Within MACE-MPA-0 (machine-learned potential), MnCoNi6 (P4/mmm) is found to have an average volume per atom of 11.2 Å3/atom.
Cu4BiAs3S4 (Pm) was studied in SevenNet-l3i5 (machine-learned potential), where its average volume per atom equals 20.9 Å3/atom.
Hf4Ni7Ge6 (Im-3m) ([001] axis strained uniaxially by -0.8%) was studied in MACE-MPA-0 (machine-learned potential), where its average volume per atom equals 14.5 Å3/atom.
Within MACE-MPA-0 (machine-learned potential), Ni4SiGe3 (Pm) (+2% biaxial strain in the (010) plane) is found to have an average volume per atom of 13.4 Å3/atom.